First-principles data

formula  symmetry  method  result
molybdenum(IV) sulfide  P-6m2  HSE06+SOC  intrinsic σ/τ along the a axis at 900 K 0.00024 ×10¹⁸ per Ω m s; undoped electrical conductivity over relaxation time along the c axis at 900 K 0.00013 ×10¹⁸ per Ω m s
CaTi2O5  Pbam  DFT (r2SCAN)  root-mean-square displacement of Ca along one axis at 298 K 0.084 Å; root-mean-square displacement of Ti along one axis at 298 K 0.067 Å; root-mean-square displacement of O along one axis at 298 K 0.082 Å